Q: What does r2SCAN-D4/SMD//B3LYP-D4 give for the Si(SiH3)(OH)F-SiH3 + HO2⁻ reaction in water (Si–Si bond oxidation, silicon cluster model) (stepwise oxidation mechanism, 3 additional explicit waters, etchant concentration 1 mol/L) (remark: this method missed its lab check)?
A: The Gibbs free energy of activation ΔG‡ at 25 °C for the greatest climb from the reactants or any previously reached minimum is 36.8 kJ mol⁻¹ and the log10 of the reaction rate per bond in 1/s from the Eyring equation at 25 °C with 1 M etchant is 6.3.

Q: What does LC-ωPBE-D3(BJ)/SMD//B3LYP-D4 give for Ge–Ge bond scission by aqueous OH⁻ in Ge(GeH3)(SiH3)(OH)-GeH3 (SiGe cluster model) (associative pathway, 3 additional explicit waters, etchant concentration 1 mol/L) (remark: this method missed its lab check; ωB97M-V's barriers for Ge and SiGe are far above those from measured etch rates)?
A: The Gibbs free energy of activation ΔG‡ at 25 °C for the greatest climb from the reactants or any previously reached minimum is 92.5 kJ mol⁻¹ and the log10 of the reaction rate per bond in 1/s from the Eyring equation at 25 °C with 1 M etchant is -3.4.

Q: What does ωB97M-V/C-PCM//B3LYP-D4 give for the aqueous cleavage of the Si-O bond of Si(OH)-O at a corner of the cube Si8O12, whose other corners bear H (a cluster model of SiO2) by HF with H3O⁺ (3 further explicit waters, etchant at 1 mol/L, its parts already together, associative path) (remark: this method missed its lab check)?
A: The Gibbs free energy of activation ΔG‡ at 25 °C for the greatest climb from the reactants or any previously reached minimum is 95.1 kJ mol⁻¹ and the log10(k_Eyring/s⁻¹) per bond at 25 °C with 1 mol/L pre-associated etchant is -3.9.

Q: What does r2SCAN-D4/SMD//B3LYP-D4 give for Ga–As bond oxidation in Ga(OH)2(H2O)-AsH2 (GaAs cluster model) by aqueous H2O2 (+4 explicit H₂O, c(etchant) = 1 mol/L, stepwise oxidation, alternative to the most favorable path found) (remark: this method missed its lab check; the metal has fewer neighbors than in many solids, so may react far more easily than its film; the metal may hold too few waters; ωB97M-V's barriers on metals are below measured ones)?
A: The Gibbs free energy of activation ΔG‡ at 25 °C for the greatest climb from the reactants or any previously reached minimum is 63.9 kJ mol⁻¹.

Q: What does LC-ωPBE-D3(BJ)/SMD//B3LYP-D4 give for the aqueous cleavage of the Si-N bond of Si(OH)3-NHSiH3 (a cluster model of silicon nitride) by water (helped by HF) (3 further explicit waters, etchant at 1 mol/L, associative path) (remark: this method missed its lab check; ωB97M-V's Si-N barriers are far below those from measured etch rates)?
A: The effective activation Gibbs energy at 25 °C (maximum rise above the lowest preceding minimum, reactants and off-path minima included) is 57.0 kJ mol⁻¹ and the log10 of the reaction rate per bond in 1/s from the Eyring equation at 25 °C with 1 M etchant is 2.8.

Q: What does ωB97M-V/C-PCM//B3LYP-D4 give for Ga–N bond oxidation in GaCl2(H2O)-NH2 (GaN cluster model) by aqueous H2O2 (stepwise oxidation mechanism, 3 additional explicit waters, etchant concentration 1 mol/L) (remark: this method missed its lab check; probably too high, as this functional overestimates saddles with a long O-O bond; the metal has fewer neighbors than in many solids, so may react far more easily than its film; the metal may hold too few waters; ωB97M-V's barriers on metals are below measured ones)?
A: The Gibbs free energy of activation ΔG‡ at 25 °C for the greatest climb from the reactants or any previously reached minimum is 161.5 kJ mol⁻¹ and the log10 of the reaction rate per bond in 1/s from the Eyring equation at 25 °C with 1 M etchant is -15.5.

Task: estimate the PBE0-D3(BJ)/SMD//B3LYP-D4 result for the reaction of Ge(OH)3-OH with the HF2⁻ ion in water that breaks the Ge-O bond (associative pathway, 3 additional explicit waters, etchant concentration 1 mol/L) (remark: this method missed its lab check).
Answer: Gibbs free energy of activation ΔG‡ at 25 °C for the greatest climb from the reactants or any previously reached minimum 30.4 kJ mol⁻¹ and log10 of the reaction rate per bond in 1/s from the Eyring equation at 25 °C with 1 M etchant 7.5

Task: estimate the ωB97M-V/SMD//B3LYP-D4 result for the aqueous cleavage of the Si-F bond of Si(OSiH3)3-F (a cluster model of fluorinated SiO2) by water (3 additional explicit water molecules, pure water, associative mechanism) (remark: this method missed its lab check).
Answer: Gibbs free energy of activation ΔG‡ at 25 °C for the greatest climb from the reactants or any previously reached minimum 66.2 kJ mol⁻¹ and log₁₀(k_TST/s⁻¹) per bond (pure H₂O, 25 °C) 1.2

Task: estimate the ωB97M-V/SMD//B3LYP-D4 result for Si–Si scission by aqueous HF/H3O⁺ in Si(SiH3)2(OH)-SiH3 (Si cluster model) (alternative to the most favorable pathway found, direct with no intermediate adduct, 3 additional explicit H₂O, 1 M preformed etchant complex) (remark: this method missed its lab check; a structure keeps a stray imaginary mode).
Answer: Gibbs free energy of activation ΔG‡ at 25 °C for the greatest climb from the reactants or any previously reached minimum 123.0 kJ mol⁻¹

Task: estimate the ωB97M-V/C-PCM//B3LYP-D4 result for HF-mediated Y–O bond scission in the Y2O3 model cluster Y(OH)F(H2O)-OY(OH)2(H2O) in water (explicit solvation by 3 extra H2O, etchant conc. 1 M, alternate mechanism to the lowest found, via initial addition of the new ligand to the metal) (remark: this method missed its lab check; the metal has fewer neighbors than in many solids, so may react far more easily than its film; the metal may hold too few waters; ωB97M-V's barriers on metals are below measured ones; forms with a further bridge, which can be much lower, were left out).
Answer: Gibbs free energy of activation ΔG‡ at 25 °C for the greatest climb from the reactants or any previously reached minimum 72.5 kJ mol⁻¹

Task: estimate the PBE0-D3(BJ)/SMD//B3LYP-D4 result for the aqueous cleavage of the Si-O bond of Si(OH)-O at a corner of the cube Si8O12, whose other corners bear H (a cluster model of SiO2) by water (3 further explicit waters, in pure water, associative path) (remark: this method missed its lab check).
Answer: Gibbs free energy of activation ΔG‡ at 25 °C for the greatest climb from the reactants or any previously reached minimum 97.4 kJ mol⁻¹ and log₁₀(k_TST/s⁻¹) per bond (pure H₂O, 25 °C) -4.3

Q: What does LC-ωPBE-D3(BJ)/SMD//B3LYP-D4 give for the HF-promoted aqueous-phase hydrolysis of the Si-O linkage in the SiF3-OSi(OH)3 cluster representing SiO2 (associative pathway, 3 additional explicit waters, etchant concentration 1 mol/L) (remark: this method missed its lab check)?
A: The effective activation Gibbs energy at 25 °C (maximum rise above the lowest preceding minimum, reactants and off-path minima included) is 54.2 kJ mol⁻¹ and the log10 of the reaction rate per bond in 1/s from the Eyring equation at 25 °C with 1 M etchant is 3.3.

Q: What does ωB97M-V/SMD//B3LYP-D4 give for aqueous W-O scission with Cl⁻ as the etching species (WO2(OH)-OWO2OH cluster for WO3) (explicit solvation by 3 extra H2O, etchant conc. 1 M, alternate mechanism to the lowest found, via initial addition of the new ligand to the metal) (remark: this method missed its lab check; the metal has fewer neighbors than in many solids, so may react far more easily than its film; the metal may hold too few waters; ωB97M-V's barriers on metals are below measured ones; forms with a further bridge, which can be much lower, were left out)?
A: The Gibbs free energy of activation ΔG‡ at 25 °C for the greatest climb from the reactants or any previously reached minimum is 65.2 kJ mol⁻¹.

Task: estimate the PBE0-D3(BJ)/SMD//B3LYP-D4 result for the aqueous cleavage of the Si-O bond of Si(CH3)3-OSi(OH)3 (a cluster model of a silylated oxide or low-k film) by water (helped by NH4⁺) (1 M etchant, +3 explicit H2O, direct reaction, no adduct formed) (remark: this method missed its lab check).
Answer: Gibbs free energy of activation ΔG‡ at 25 °C for the greatest climb from the reactants or any previously reached minimum 129.7 kJ mol⁻¹ and log10 of the reaction rate per bond in 1/s from the Eyring equation at 25 °C with 1 M etchant -9.9

Q: What does ωB97M-V/C-PCM//B3LYP-D4 give for the aqueous cleavage of the Si-O bond of Si(OH)F2-OSiH3 (a cluster model of SiO2) by H2SO4 (3 further explicit waters, etchant at 1 mol/L, its parts already together, associative path) (remark: this method missed its lab check)?
A: The Gibbs free energy of activation ΔG‡ at 25 °C for the greatest climb from the reactants or any previously reached minimum is 70.0 kJ mol⁻¹ and the log10(k_Eyring/s⁻¹) per bond at 25 °C with 1 mol/L pre-associated etchant is 0.5.

Task: estimate the DLPNO-CCSD(T)/CBS//B3LYP-D4 plus ωB97M-V/SMD solvation result for aqueous Si–F bond cleavage in SiH3-F by H2O with the assistance of HF (associative pathway, 3 additional explicit waters, etchant concentration 1 mol/L) (remark: this method missed its lab check).
Answer: Gibbs free energy of activation ΔG‡ at 25 °C for the greatest climb from the reactants or any previously reached minimum 75.3 kJ mol⁻¹ and log10 of the reaction rate per bond in 1/s from the Eyring equation at 25 °C with 1 M etchant -0.4

Q: What does r2SCAN-D4/SMD//B3LYP-D4 give for H3PO4-assisted hydrolysis of the Si–N bond in the silicon nitride cluster model Si(NHSiH3)3-NH2 in aqueous solution (associative pathway, 3 additional explicit waters, etchant concentration 1 mol/L) (remark: this method missed its lab check; ωB97M-V's Si-N barriers are far below those from measured etch rates)?
A: The Gibbs free energy of activation ΔG‡ at 25 °C for the greatest climb from the reactants or any previously reached minimum is 52.9 kJ mol⁻¹ and the log10 of the reaction rate per bond in 1/s from the Eyring equation at 25 °C with 1 M etchant is 3.5.

Q: What does PBE0-D3(BJ)/SMD//B3LYP-D4 give for the aqueous cleavage of the Sb-O bond of Sb(OH)2-OSb(OH)2 (a cluster model of the native oxide of a III-V compound of Sb) by acid hydrolysis with H3O⁺ (associative pathway, 3 additional explicit waters, etchant concentration 1 mol/L) (remark: this method missed its lab check; probably too high, as the hydronium must stay beside the bond)?
A: The Gibbs free energy of activation ΔG‡ at 25 °C for the greatest climb from the reactants or any previously reached minimum is 18.2 kJ mol⁻¹ and the log10 of the reaction rate per bond in 1/s from the Eyring equation at 25 °C with 1 M etchant is 9.6.

Task: estimate the r2SCAN-D4/SMD//B3LYP-D4 result for Si–O bond cleavage in SiF3-OAs(OH)2 (a cluster model of As-doped oxide) by aqueous H3PO4 (associative pathway, 3 additional explicit waters, etchant concentration 1 mol/L) (remark: this method missed its lab check).
Answer: Gibbs free energy of activation ΔG‡ at 25 °C for the greatest climb from the reactants or any previously reached minimum 37.7 kJ mol⁻¹ and log10 of the reaction rate per bond in 1/s from the Eyring equation at 25 °C with 1 M etchant 6.2

Task: estimate the r2SCAN-D4/SMD//B3LYP-D4 result for aqueous Si-Ge scission with F⁻ as the etching species (SiH2(OH)-Ge(GeH3)3 cluster for SiGe) (associative pathway, 3 additional explicit waters, etchant concentration 1 mol/L) (remark: this method missed its lab check; ωB97M-V's barriers for Ge and SiGe are far above those from measured etch rates).
Answer: Gibbs free energy of activation ΔG‡ at 25 °C for the greatest climb from the reactants or any previously reached minimum 45.1 kJ mol⁻¹ and log10 of the reaction rate per bond in 1/s from the Eyring equation at 25 °C with 1 M etchant 4.9

Task: estimate the DLPNO-CCSD(T)/CBS//B3LYP-D4 plus ωB97M-V/SMD solvation result for H3O⁺-mediated Si–O bond hydrolysis in Si(OH)3–OSi(OH)3 (SiO2 cluster model) in aqueous solution (associative pathway, 3 additional explicit waters, etchant concentration 1 mol/L) (remark: this method missed its lab check; probably too high, as the hydronium must stay beside the bond).
Answer: Gibbs free energy of activation ΔG‡ at 25 °C for the greatest climb from the reactants or any previously reached minimum 94.7 kJ mol⁻¹ and log10 of the reaction rate per bond in 1/s from the Eyring equation at 25 °C with 1 M etchant -3.8

Q: What does PBE0-D3(BJ)/SMD//B3LYP-D4 give for Si–Ge bond cleavage in SiH(OH)2-GeH3 (a cluster model of SiGe) by HF2⁻ in aqueous solution (associative pathway, 3 additional explicit waters, etchant concentration 1 mol/L) (remark: this method missed its lab check; ωB97M-V's barriers for Ge and SiGe are far above those from measured etch rates)?
A: The Gibbs free energy of activation ΔG‡ at 25 °C for the greatest climb from the reactants or any previously reached minimum is 51.0 kJ mol⁻¹ and the log10 of the reaction rate per bond in 1/s from the Eyring equation at 25 °C with 1 M etchant is 3.9.

Q: What does DLPNO-CCSD(T)/CBS//B3LYP-D4 plus ωB97M-V/SMD solvation give for aqueous-phase Si–H hydrolysis of Si(OH)3-H by H2O (associative reaction in pure water with 3 more waters included explicitly, alternative to the lowest route found) (remark: this method missed its lab check)?
A: The Gibbs free energy of activation ΔG‡ at 25 °C for the greatest climb from the reactants or any previously reached minimum is 119.8 kJ mol⁻¹.

Q: What does r2SCAN-D4/SMD//B3LYP-D4 give for Si–N bond cleavage in Si(OH)3-NHCH3 (a cluster model of SiCN) by OH⁻ in aqueous solution (3 additional explicit H₂O, etchant at 1 mol L⁻¹, alternative pathway (associative) rather than the lowest found) (remark: this method missed its lab check; ωB97M-V's Si-N barriers are far below those from measured etch rates)?
A: The Gibbs free energy of activation ΔG‡ at 25 °C for the greatest climb from the reactants or any previously reached minimum is 49.0 kJ mol⁻¹.